DFT results

Within r²SCAN, Sc4Mg3Ru in P4/mmm is found to have an unscreened plasma frequency of 3.19 eV, a Fermi velocity vF (rms) of 3.95 ×10⁵ m/s, a ρ0 × λ of 20.9 ×10⁻¹⁶ Ω m², a lowest free-carrier plasma energy of 2.32 eV, a highest plasma frequency ωp in any direction of 3.55 eV and a resistivity–mean free path product along the best axis of 17.9 ×10⁻¹⁶ Ω m².
Within r²SCAN, CaLaPt2Si2 in P-3m1 is found to have a 3d-projected local density of states at the Fermi level per eV per calcium atom of 0.41, a 5d-projected local density of states at the Fermi level per eV per lanthanum atom of 0.93, a 4f-projected local density of states at the Fermi level per eV per lanthanum atom of 0.13, a 5d-projected local density of states at the Fermi level per eV per platinum atom of 0.46 and a 3p-projected local density of states at the Fermi level per eV per silicon atom of 0.92.